Computed values

At the r2SCAN meta-GGA level, PtSnSe in No. 198 (temperature: 600 K) shows a cubic forces at classical thermal displacements percent of harmonic of 21, a four phonon percent of heat carrying phonons scattering of 5 and a tunnelling percent of conductivity of 2. At the r2SCAN meta-GGA level, KEuMo$_2$O$_8$ in No. 2 (temperature: 600 K) shows a cubic forces at classical thermal displacements percent of harmonic of 21, a four phonon percent of heat carrying phonons scattering of 20 and a tunnelling percent of conductivity of 49.